Simulation summary

Cu2CoSiO4 (space group I-42m)
functional: PBE
magnetization M: 0.38 Bohr magnetons per atom

HfZrVRe3 (space group P63mc), -1.5% biaxial strain in the (0001) plane
functional: PET-OMat-S (machine-learned potential)
energy relative to the unstrained structure: 10.48 meV/atom
average in-plane stress (tensile positive): -6.718 GPa

GaBPAs (space group R3m)
functional: PBEsol
C13: 42.37 GPa
C33: 243.6 GPa
C44: 65.69 GPa
ν (Hill average): 0.206
calculated Vickers hardness (empirical relation): 11.10 GPa
speed of sound (longitudinal, polycrystalline): 6.615 km/s

VTiO4 (space group I-4m2), initial space group I-4m2
functional: PBEsol+U
magnetization M: 0.17 Bohr magnetons per atom

MoV3O8 (space group C2/m), +1.5% biaxial strain in the (001) plane
functional: r2SCAN
density of states within about 0.4 eV of the Fermi energy: 0.429 states/eV per atom
spin polarisation in the vicinity of the Fermi level: 95.56 %
maximum local spin moment: 1.229 Bohr magnetons
energy relative to the unstrained structure: 4.245 meV/atom
average in-plane stress (tensile positive): 4.505 GPa

MnCl2 (space group P42/nmc)
functional: PBE+D3(BJ)
remark: not the ground state
density ρ: 2.722 g/cm3
mean nearest-neighbour distance: 2.365 angstrom
unit cell dimension a: 3.881 angstrom
⟨d⟩ from the Mn site to its 4 NNs: 2.365 angstrom
expt.: MnCl2 (scacchite, R-3m): density 2.988 g/cm³ (X-ray)

TaSiC2 (space group P3m1), under uniaxial strain of -3.6% in the [0001] direction
functional: PBE
density of states within about 0.2 eV of the Fermi energy: 0.219 states/eV per atom

TeSe5 (space group C2), C2 atomic arrangement with 17% mixed pairs
functional: PET-OMAD-S+D3(BJ) (machine-learned potential)
formation energy: 0.01 eV atom⁻¹